Calculated properties

crystal, case, method, remark, tensile surface stress along the 5.11 Å in-plane lattice vector (compression negative) [N/m], "surface stress ⊥ 5.11 Å cell edge (+ tensile, − compressive) [N/m]", magnitude of the surface shear stress along the 5.11 Å cell edge [N/m]
a free-standing (001) film of 8 cation layers cut from monoclinic (P21/c) Hf0.5Zr0.5O2, "Hf and Zr in alternate planes, with 2 H2O taken up on each face per 27 Å² cell", r2SCAN+rVV10, not checked against measurements, 0.05, 1.29, 0.58